With PBE0-D3(BJ), we obtain for gaseous Nb(tBu)Cl4 an electric dipole moment of 3.17 D, a HOMO level of -7.96 eV, a computed energy difference between the LUMO and the HOMO of 4.28 eV, an E_ZPVE of 331.3 kJ/mol, a standard-state entropy at 298 K of 492 J/(mol K) and a harmonic frequency of the mode with the highest IR intensity of 402 cm-1.